formula  space group  system  functional  result
Ru2Rh2NiAl5  -  (110) film, about 8 Å thick, with Pt for the outermost Ru  r2SCAN  calculated band-gap energy 0.00 eV
GeSi2N4  P21/m  In substituting for Si (site 1 of 2), 1 in 8  HSE06  calculated widest band gap in the vicinity of the Fermi level 3.874 eV; net spin magnetic moment per cell 1 Bohr magnetons; max. atomic spin moment ms 0.270 Bohr magnetons
LiSSb  P2_1/m, monoclinic  (0 1 0) surface, 6.5 Å film  r2SCAN  vacuum work function 4.40 eV
Al5Co2NiRu2  -  (11-20)-oriented film, about 8 Å thick (on the ordered crystal's own axes), with Cu for the outermost Al  r2SCAN  electronic density of states near the Fermi level (within about 0.2 eV) 0.550 states/eV per atom; spin polarization P close to the Fermi level -21.55 %; max. atomic spin moment ms 1.849 Bohr magnetons